{"formula": "AlN", "case": "point defect Au_{Al}, charge -1, spin 1/2, about C3v symmetry, nucleus: N with 3 Al at 1.81 to 1.84 Å and 1 Au at 2.20 Å, 2.2 Å from the atom with the most spin, mean of 3 alike", "xc": "HSE", "¹⁴N principal hyperfine coupling constant (smallest in magnitude) [MHz]": -0.60, "¹⁴N HFC principal value A_ii (second largest in magnitude) [MHz]": -0.70, "largest-magnitude principal value of the ¹⁴N hyperfine tensor [MHz]": 9.18, "core polarisation term of the ¹⁴N isotropic HFCC [MHz]": -3.00}